{"formula": "Mg₂LaPrPt₂In₆", "sg": "Pmm2", "xc": "DFT-PBEsol", "formation energy [eV atom⁻¹]": -0.6}
{"formula": "In₃PAsSb", "sg": "Pm", "xc": "r²SCAN+D4", "remark": "doubtful: it includes the strain energy of another functional's geometry", "formation energy [eV atom⁻¹]": -0.3}
{"formula": "In₃B₂PAs₄", "sg": "Imm2", "xc": "PET-OMat-S (machine-learned potential)", "formation energy [eV atom⁻¹]": 0.1}
{"formula": "Au₃Ag₂In", "sg": "P2/m", "xc": "TM", "remark": "doubtful: it includes the strain energy of another functional's geometry", "formation energy [eV atom⁻¹]": -0.1}
{"formula": "PtVMoSe₆", "sg": "Cm", "xc": "r²SCAN+rVV10", "formation energy [eV atom⁻¹]": -0.6}
{"formula": "Ag₂Se", "sg": "Pnma", "xc": "DFT (r2SCAN)", "formation energy [eV atom⁻¹]": -0.1, "observed": "Ag2Se (P212121): formation enthalpy = -38 kJ/mol (298 K)"}
{"formula": "hexagonal YGaO₃", "sg": "P6₃cm", "xc": "MACE-MPA-0 (machine-learned potential)", "formation energy [eV atom⁻¹]": -2.9}
{"formula": "YbPd₅", "sg": "P6/mmm", "xc": "SevenNet-0 (machine-learned potential)", "formation energy [eV atom⁻¹]": -0.4}
{"formula": "Ti4ZnN3", "sg": "P63/mmc", "xc": "r²SCAN+SOC", "formation energy [eV atom⁻¹]": -1.6}
{"formula": "Mg8La", "sg": "I4/mmm", "xc": "SevenNet-0 (machine-learned potential)", "remark": "doubtful: it relaxed to a cell whose proportions differ from the given one's by over 8%", "formation energy [eV atom⁻¹]": 0.0}
{"formula": "Mn₂FePtPd₈", "sg": "Cm", "xc": "DFT-PBEsol", "formation energy [eV atom⁻¹]": -0.2}
{"formula": "LaY2Ga6", "sg": "R-3m", "xc": "SevenNet-0 (machine-learned potential)", "formation energy [eV atom⁻¹]": -0.7}